Calculations on Sc4Ag2ZnAl [R-3m] with HSE06 (remark: doubtful: differences from other cells or methods may come from unequal k-meshes, smearings or other settings) yield a Voigt–Reuss–Hill shear modulus of 36.16 GPa, a Young's modulus (Voigt–Reuss–Hill average) of 94.56 GPa, a C11 of 149.8 GPa, a C12 of 57.21 GPa, a C13 of 39.01 GPa and a C33 of 167.1 GPa.

With PET-OMat-S (machine-learned potential), we obtain for cubic Al-Mo compound AlMo3 [Fm-3m] a Voigt–Reuss–Hill shear modulus of 54.72 GPa, a Young's modulus (Voigt–Reuss–Hill average) of 151.2 GPa, a C11 of 249.7 GPa, a C12 of 195.3 GPa, a C44 of 87.14 GPa and a Poisson's ratio (Voigt–Reuss–Hill average) of 0.382.

With PBEsol, we obtain for monoclinic AuSb3O6 [P2/m] (same cell size and shape as AuBi3O6) a Voigt–Reuss–Hill shear modulus of 24.71 GPa, a Young's modulus (Voigt–Reuss–Hill average) of 66.18 GPa, a Poisson's ratio (Voigt–Reuss–Hill average) of 0.339, a longitudinal wave velocity of the polycrystalline aggregate of 3.765 km/s, an isotropic aggregate V_S of 1.856 km/s and a Debye temperature from elastic constants of 250.2 K.

Calculations on trigonal thallium ruthenium chromium oxide (TlRuCrO6) [P-31c] with SevenNet-0 (machine-learned potential) yield a Voigt–Reuss–Hill shear modulus of 16.77 GPa, a Young's modulus (Voigt–Reuss–Hill average) of 47.09 GPa, a maximum zone-centre phonon frequency ω_max of the modelled cell of 565.4 cm^-1, a relative energy E_rel (reference: P312 ordering) of -2.040 meV/atom, a Poisson's ratio (Voigt–Reuss–Hill average) of 0.404 and a longitudinal wave velocity of the polycrystalline aggregate of 3.897 km/s.